First-principles data

Calculations on the etch step HF(g) → F (on 1 Ga) + H (on 1 Sb) (HF splitting its H-F bond, starting over Ga and Sb) on pristine GaSb(110) (simulation box with 1.58 nm² in-plane area) with rev-vdW-DF2//r²SCAN+rVV10 (remark: not checked against measurements) yield an activation barrier (from the adsorbed state) of 0.43 eV, a transition-state energy (relative to the separated reactants) of 0.04 eV and a reverse barrier of 0.43 eV.

With rev-vdW-DF2//r²SCAN+rVV10, we obtain for the etch step *Ga + *AsH2 + HBr(g) → *Ga-Br + AsH3(g) (HBr turning AsH2 into AsH3; once the site has reacted with 2 HBr) on pristine GaAs(110) (simulation box with 1.35 nm² in-plane area) (remark: not checked against measurements; the barrier may be largely the molecule's release from another site) an activation barrier (from the adsorbed state) of 0.43 eV, a transition-state energy (relative to the separated reactants) of -0.22 eV and a reverse barrier (from the adsorbed products) of 0.83 eV.

Calculations on the reaction SiCl3* → SiCl2* + Cl* (further dissociation; following Si2Cl6 → SiCl3* + SiCl3*; the grafted Si is bonded to one O of the surface; SiCl3 = trichlorosilyl) on bare HfO2(-111) in the monoclinic phase (slab model with a 1.31 nm² lateral cell) with r²SCAN+rVV10 (remark: not checked against measurements) yield an activation barrier of 0.80 eV and a reverse barrier of 0.86 eV.

Calculations on the reaction GeH3CH3(g) → GeH2CH3* + H* (dissociative adsorption; GeH2CH3 goes to the Si rest atom and H to the Si adatom) at an adatom and the nearest rest atom (bare Si and bare Si) on clean Si(111) 2×2 surface with Si adatoms (slab model with a 1.54 nm² lateral cell) with r²SCAN+rVV10 (remark: this method missed its lab check on barriers) yield an activation barrier (from the adsorbed state) of 0.76 eV, a transition-state energy (relative to the separated reactants) of 0.43 eV, a reverse barrier of 2.56 eV and an overall barrier (largest rise from any state to a later one) of 0.76 eV.

Calculations on the reaction Si-O + NH3 → Si-NH2 + H-O of one molecule with one Si-O bond in non-crystalline Hf2Si2O5N2 (averaged over 3 representative bonds) with r²SCAN on r²SCAN+rVV10 geometries (remark: barely checked against measurements; a learned potential made the glass; probably about 0.2 eV too low, to judge by coupled cluster on molecules; the search is unsure in glasses with a metal; a higher saddle may lie on the way; includes the molecule's move from another atom, where it may react more easily; at some sites a higher saddle may lie on the way) yield an activation barrier (from the molecule's lowest state beside the bond) of 1.97 eV.

Calculations on the etch step Br2(g) → Br (on 1 As) + Br (on 1 In) (Br2 breaking its Br-Br bond) on pristine InAs(110) (simulation box with 1.57 nm² in-plane area) with RPBE//r²SCAN+rVV10 (remark: not checked against measurements; a barrierless path may exist; the saddle may be that of another motion) yield an activation barrier (from the adsorbed state) of 0.21 eV, a transition-state energy (relative to the separated reactants) of -0.16 eV and a reverse barrier of 1.48 eV.

With HSE06-D3(BJ)//r²SCAN+rVV10 with a CCSD(T) cluster correction, we obtain for the etch step (*N)2(*NH)SiCl + HF(g) → (*N)(*NH)SiClF + *NH (HF breaking the Si-N back bond (to *N)) on (0001)-oriented β-Si3N4 covered by NH2 and NH species at respective areal densities of 6.0 and 6.0 per nm² (simulation box with 1.50 nm² in-plane area) (remark: r2SCAN+rVV10 missed its lab check on barriers; a higher saddle may lie on the way; the saddle covers only a later part of the step) an activation barrier (from the adsorbed state) of 1.85 eV and a transition-state energy (relative to the separated reactants) of 1.10 eV.

With r²SCAN+rVV10, we obtain for the reaction O-AlMeCl* + H2O → O-AlCl(OH)* + CH4 (co-reactant's ligand exchange; following O-H* + AlMe2Cl → O-AlMeCl* + CH4; the grafted Al is bonded to one O and one OH of the surface) on hydroxylated hexagonal La2O3(0001), with 10.0 OH per nm² (1.20 nm² cell) (remark: this method missed its lab check on barriers; a higher saddle may lie on the way; the barrier may be largely the molecule's release from another site; the saddle covers only a later part of the step) an activation barrier (from the adsorbed state) of 1.23 eV and a transition-state energy (relative to the separated reactants) of 0.30 eV.

Calculations on the reaction Y-O-H* + Sn(NMe2)4 → Y-O-Sn(NMe2)3* + HNMe2 (next cycle's ligand exchange; following O-H* + YCp3 → O-Y(C5H5)2* + CpH and then O-Y(C5H5)2* + H2O → O-Y(C5H5)(OH)* + CpH and then O-Y(C5H5)(OH)* + H2O → O-Y(OH)2* + CpH; the grafted Y is bonded to three O and one OH of the surface) on (101) surface of α-cristobalite SiO2 with 4.9 Q³ silanols per nm² (simulation box cross-sectional area: 1.63 nm2) with rev-vdW-DF2//r²SCAN+rVV10 (remark: r2SCAN+rVV10 missed its lab check on barriers; a barrierless path may exist; a surface group had already gained or lost an atom, unlike in the equation; the starting fragment isn't quite the equation's) yield an activation barrier (from the adsorbed state) of 0.26 eV, a transition-state energy (relative to the separated reactants) of -1.46 eV, a reverse barrier (from the adsorbed products) of 1.02 eV and an overall barrier (largest rise from any state to a later one, desorption included) of 0.98 eV.

With ωB97M-V//r²SCAN+rVV10 with a CCSD(T) cluster correction, we obtain for the reaction O-H* + InMe3 → O-InMe2* + CH4 (first ligand exchange) on OH- and H-capped Si0.5Ge0.5(100) (OH on the Si, H on the Ge of each dimer, on alternate sides of the row) (slab model with a 1.22 nm² lateral cell) (remark: r2SCAN+rVV10 missed its lab check on barriers; one random arrangement of the alloy) an activation barrier (from the adsorbed state) of 0.96 eV, a transition-state energy (relative to the separated reactants) of -0.11 eV and a reverse barrier (from the adsorbed products) of 1.53 eV.

Calculations on the reaction Ti-O + NH3 → Ti-NH2 + H-O of one molecule with one Ti-O bond in amorphous SrTiO3 (at one 1.83 Å bond picked as typical, with the attacked Ti bonded to 5 O, and the leaving O to 2 Ti and 2 Sr at angles of 90°, 94° and 129° to the bond) with r²SCAN on r²SCAN+rVV10 geometries (remark: barely checked against measurements; a learned potential made the glass; other bonds change too; probably about 0.2 eV too low, to judge by coupled cluster on molecules; the search is unsure in glasses with a metal; includes the molecule's move from another atom, where it may react more easily; the attacked bond doesn't fully break) yield an activation barrier (from the molecule's lowest state beside the bond) of 1.09 eV.

With HSE06-D3(BJ)//r²SCAN+rVV10, we obtain for the reaction O-H* + Ta(NMe2)5 → O-Ta(NMe2)4* + HNMe2 (first ligand exchange) on hydroxylated m-ZrO2(-111) (2.3 terminal OH, 2.3 bridging OH and 2.3 H2O per nm²) (slab model with a 1.33 nm² lateral cell) (remark: r2SCAN+rVV10 missed its lab check on barriers) an activation barrier (from the adsorbed state) of 0.18 eV, a transition-state energy (relative to the separated reactants) of -0.97 eV and a reverse barrier (from the adsorbed products) of 0.53 eV.

With rev-vdW-DF2//r²SCAN+rVV10, we obtain for the etch step SF4(g) → F (on 1 Zn) + SF3 (on 1 S and 1 Zn) (SF4 breaking its S-F bond) on bare zinc-blende ZnS(110) (periodic surface cell, 1.22 nm² in area) (remark: not checked against measurements) an activation barrier (from the adsorbed state) of 1.15 eV, a transition-state energy (relative to the separated reactants) of 0.59 eV, a reverse barrier of 0.67 eV and an overall barrier (largest rise from any state to a later one) of 1.15 eV.

With RPBE//r²SCAN+rVV10, we obtain for the reaction AsH* → As* + H* (decomposition of an adsorbed fragment; the group's H moves to a surface Ge atom that is two bonds from its site) bridging the two atoms of one dimer (Ge and Ge) on Ge(001)-(2×1), bare except at the reaction site (slab model with a 2.56 nm² lateral cell) (remark: r2SCAN+rVV10 missed its lab check on barriers) an activation barrier of 1.07 eV and a reverse barrier of 0.59 eV.

Calculations on the reaction O-H* + Sb(NMe2)3 → O-Sb(NMe2)2* + HNMe2 (first ligand exchange) on hydroxyl-covered α-Al2O3(0001) surface bearing 15.3 bridging OH groups nm⁻² (slab model with a 1.37 nm² lateral cell) with r²SCAN+rVV10 (remark: this method missed its lab check on barriers) yield an activation barrier (from the adsorbed state) of 0.73 eV, a transition-state energy (relative to the separated reactants) of -0.12 eV and a reverse barrier (from the adsorbed products) of 0.43 eV.

Calculations on the reaction In-O + NH3 → In-NH2 + H-O of one molecule with one In-O bond in non-crystalline In2O3 (for a single typical 2.24 Å bond, target In 6-fold coordinated by O, leaving O 4-fold by In at 99°, 100° and 103° to the bond) with r²SCAN on r²SCAN+rVV10 geometries (remark: barely checked against measurements; a learned potential made the glass; other bonds change too; probably about 0.2 eV too low, to judge by coupled cluster on molecules; the search is unsure in glasses with a metal; includes the molecule's move from another atom, where it may react more easily; the attacked bond doesn't fully break) yield an activation barrier (from the molecule's lowest state beside the bond) of 0.91 eV.